Q: What does r2SCAN + spin-orbit coupling give for AcPtBr (#164)?
A: The band gap E_g including spin-orbit coupling (r2SCAN) is 1.07 eV.

Q: What does r2SCAN+rVV10 give for Nb2VTe4Se2 (#156)?
A: The μ_0M is 0.14 T and the spin polarization at E_F is 27 %.